DFT results

Q: What does DFT (PBEsol) give for a coherently strained Pb film on a WSe₂ monolayer (remark: the same calculation in r2SCAN+rVV10 missed its lab check on wetting)?
A: The formation energy per atom of monolayer 1 relative to the unstrained bulk metal (negative = wetting) is 0.52 eV, the film growth energy per atom for monolayer 2, referenced to the relaxed bulk metal is -0.10 eV, the film growth energy per atom for monolayer 3, referenced to the relaxed bulk metal is 0.16 eV and the Δγ for the first monolayer, bulk-metal reference is 0.91 J m⁻².

Q: What does DFT (PBEsol) give for pseudomorphic palladium on ruthenium (0001) (remark: the same calculation in r2SCAN+rVV10 missed its lab check on wetting)?
A: The formation energy per atom of monolayer 1 relative to the unstrained bulk metal (negative = wetting) is -0.50 eV, the film growth energy per atom for monolayer 2, referenced to the relaxed bulk metal is 0.03 eV, the film growth energy per atom for monolayer 3, referenced to the relaxed bulk metal is 0.03 eV, the Δγ for the first monolayer, bulk-metal reference is -1.28 J m⁻², the per-atom atomization energy of the first adsorbed monolayer, to free atoms and the bare substrate is 4.94 eV and the E_buried − E_overlayer per film atom, for the first monolayer under the top substrate layer is 1.01 eV.

Task: estimate the DFT (PBEsol) result for pseudomorphic Cu on the (100) surface of fcc Co (remark: the same calculation in r2SCAN+rVV10 missed its lab check on wetting).
Answer: formation energy per atom of monolayer 1 relative to the unstrained bulk metal (negative = wetting) -0.24 eV, film growth energy per atom for monolayer 2, referenced to the relaxed bulk metal 0.01 eV, film growth energy per atom for monolayer 3, referenced to the relaxed bulk metal 0.00 eV, Δγ for the first monolayer, bulk-metal reference -0.64 J m⁻², per-atom atomization energy of the first adsorbed monolayer, to free atoms and the bare substrate 4.32 eV and E_buried − E_overlayer per film atom, for the first monolayer under the top substrate layer 0.62 eV

Q: What does RPBE give for pseudomorphic iridium on magnesium (0001) (remark: the same calculation in r2SCAN+rVV10 missed its lab check on wetting)?
A: The formation energy per atom of monolayer 1 relative to the unstrained bulk metal (negative = wetting) is 1.24 eV, the film growth energy per atom for monolayer 2, referenced to the relaxed bulk metal is 1.06 eV, the film growth energy per atom for monolayer 3, referenced to the relaxed bulk metal is 0.56 eV, the Δγ for the first monolayer, bulk-metal reference is 2.20 J m⁻², the per-atom atomization energy of the first adsorbed monolayer, to free atoms and the bare substrate is 5.29 eV and the E_buried − E_overlayer per film atom, for the first monolayer under the top substrate layer is -1.25 eV.

Q: What does rev-vdW-DF2 give for pseudomorphic iridium on aluminum (110) (remark: the same calculation in r2SCAN+rVV10 missed its lab check on wetting; the first layer mixes with or tears the substrate; includes a change of the substrate itself)?
A: The formation energy per atom of monolayer 1 relative to the unstrained bulk metal (negative = wetting) is -1.62 eV, the Δγ for the first monolayer, bulk-metal reference is -2.24 J m⁻² and the per-atom atomization energy of the first adsorbed monolayer, to free atoms and the bare substrate is 9.33 eV.

Q: What does DFT (PBEsol) give for pseudomorphic Os on Al(111) (remark: the same calculation in r2SCAN+rVV10 missed its lab check on wetting)?
A: The formation energy per atom of monolayer 1 relative to the unstrained bulk metal (negative = wetting) is 0.87 eV, the film growth energy per atom for monolayer 2, referenced to the relaxed bulk metal is 0.31 eV, the film growth energy per atom for monolayer 3, referenced to the relaxed bulk metal is -0.13 eV, the Δγ for the first monolayer, bulk-metal reference is 1.99 J m⁻², the per-atom atomization energy of the first adsorbed monolayer, to free atoms and the bare substrate is 8.59 eV and the E_buried − E_overlayer per film atom, for the first monolayer under the top substrate layer is -1.18 eV.

Q: What does DFT (PBEsol) give for a coherently strained Pd film on a MoS₂ monolayer (remark: the same calculation in r2SCAN+rVV10 missed its lab check on wetting)?
A: The formation energy per atom of monolayer 1 relative to the unstrained bulk metal (negative = wetting) is 1.19 eV, the film growth energy per atom for monolayer 2, referenced to the relaxed bulk metal is 0.53 eV, the film growth energy per atom for monolayer 3, referenced to the relaxed bulk metal is 0.25 eV, the Δγ for the first monolayer, bulk-metal reference is 2.23 J m⁻² and the per-atom atomization energy of the first adsorbed monolayer, to free atoms and the bare substrate is 3.26 eV.

Q: What does DFT (PBEsol) give for pseudomorphic Ta on TiN(111) with 1 ML O in place of the next N layer (remark: the same calculation in r2SCAN+rVV10 missed its lab check on wetting; an idealized termination)?
A: The formation energy per atom of monolayer 1 relative to the unstrained bulk metal (negative = wetting) is 1.44 eV, the film growth energy per atom for monolayer 2, referenced to the relaxed bulk metal is -0.04 eV, the film growth energy per atom for monolayer 3, referenced to the relaxed bulk metal is 0.08 eV, the Δγ for the first monolayer, bulk-metal reference is 2.99 J m⁻² and the per-atom atomization energy of the first adsorbed monolayer, to free atoms and the bare substrate is 7.49 eV.

Task: estimate the RPBE result for pseudomorphic Au on clean TiC(100) (remark: the same calculation in r2SCAN+rVV10 missed its lab check on wetting).
Answer: formation energy per atom of monolayer 1 relative to the unstrained bulk metal (negative = wetting) 0.37 eV, film growth energy per atom for monolayer 2, referenced to the relaxed bulk metal -0.44 eV, film growth energy per atom for monolayer 3, referenced to the relaxed bulk metal 0.06 eV, Δγ for the first monolayer, bulk-metal reference 0.64 J m⁻² and per-atom atomization energy of the first adsorbed monolayer, to free atoms and the bare substrate 2.08 eV

Task: estimate the rev-vdW-DF2 result for a coherently strained Ru film on a MoS₂ monolayer (remark: the same calculation in r2SCAN+rVV10 missed its lab check on wetting).
Answer: formation energy per atom of monolayer 1 relative to the unstrained bulk metal (negative = wetting) 2.53 eV, film growth energy per atom for monolayer 2, referenced to the relaxed bulk metal 0.99 eV, film growth energy per atom for monolayer 3, referenced to the relaxed bulk metal 0.84 eV, Δγ for the first monolayer, bulk-metal reference 4.66 J m⁻² and per-atom atomization energy of the first adsorbed monolayer, to free atoms and the bare substrate 4.63 eV

Task: estimate the DFT (PBEsol) result for pseudomorphic Ir on clean ZrN(100) (remark: the same calculation in r2SCAN+rVV10 missed its lab check on wetting).
Answer: formation energy per atom of monolayer 1 relative to the unstrained bulk metal (negative = wetting) 1.73 eV, Δγ for the first monolayer, bulk-metal reference 2.65 J m⁻² and per-atom atomization energy of the first adsorbed monolayer, to free atoms and the bare substrate 6.64 eV

Task: estimate the rev-vdW-DF2 result for pseudomorphic copper on palladium (110) (remark: the same calculation in r2SCAN+rVV10 missed its lab check on wetting).
Answer: formation energy per atom of monolayer 1 relative to the unstrained bulk metal (negative = wetting) -0.30 eV, film growth energy per atom for monolayer 2, referenced to the relaxed bulk metal 0.13 eV, Δγ for the first monolayer, bulk-metal reference -0.45 J m⁻², per-atom atomization energy of the first adsorbed monolayer, to free atoms and the bare substrate 3.90 eV and E_buried − E_overlayer per film atom, for the first monolayer under the top substrate layer 0.12 eV